First-principles data

| Formula | Space group | Case | Method | Remark | ⟨dNN⟩ [Å] | Height difference between the highest and lowest nuclei in the film [Å] | Shortest interatomic distance [Å] |
|---|---|---|---|---|---|---|---|
| Pb6S2SeTe3 | C2/m | (010) surface, 6.6 Å film | r2SCAN | - | 2.921 | 4.746 | 2.748 |
| CuPdLa2 | Amm2 | (010) slab, 3.9 Å film | r2SCAN | - | 2.847 | 2.753 | 2.771 |
| SnMgBaAs2 | Cmc21 | (100) slab, 6.8 Å film | PBEsol | - | 2.714 | 5.111 | 2.532 |
| ZrNbNiP | P21/m | (010) surface, 5.3 Å film | r2SCAN | - | 2.392 | 3.796 | 2.234 |
| WTi2B2 | P4/mbm | (100) slab, 12.0 Å film | r2SCAN | - | 2.121 | 10.94 | 1.736 |
| ordered CaZnSi0.5Ge0.5 | P-6m2 | (11-20) slab, 4.2 Å film | r2SCAN | - | 2.563 | 2.094 | 2.341 |
| Cr3NAs | I4/mcm | (100) surface, 10.5 Å film | r2SCAN | doubtful | 2.055 | 10.26 | 1.894 |
| RbO2F2 | C2/m | (010) slab, 8.8 Å film | PBEsol | - | 1.807 | 5.875 | 1.166 |
| Ni2RhSc4 | R-3m | (0001) slab, 14.4 Å film | r2SCAN | - | 2.681 | 12.68 | 2.657 |
| ZrAuZn2 | F-43m | (110) surface, 11.4 Å film | r2SCAN | - | 2.707 | 10.25 | 2.644 |
| Ta3Al2 | P4/mbm | (100) surface, 17.3 Å film | r2SCAN | - | 2.597 | 16.10 | 2.467 |
| NbTiO4 | I41md | (110) slab, 7.1 Å film | r2SCAN | - | 1.896 | 6.678 | 1.818 |
| Y6CSe3S2 | C2/m | (100) slab, 9.5 Å film | r2SCAN | - | 2.624 | 9.065 | 2.408 |
| Ba3Ge4 | Immm | (100) slab, 6.4 Å film | r2SCAN | - | 2.903 | 4.813 | 2.449 |
| ordered Ga0.6Al0.4P0.8Sb0.2 | Cm | (010) slab, 5.9 Å film | HSE06 | - | 2.372 | 4.867 | 2.318 |
| Hf3Co2Ge4 | C2/m | (010) slab, 6.0 Å film | PBEsol | - | 2.439 | 4.433 | 2.222 |